DFT results

MoH2(NH3)Cp2 adsorbed on Mo/N-terminated β-Mo2N(001) was studied in rev-vdW-DF2 (remark: this method missed its lab check; an adsorbate's ring lies on the surface, and has nearly left its metal), where its energy of formation from Mo(s), CH4(g), NH3(g) and H2(g) equals 7.35 eV.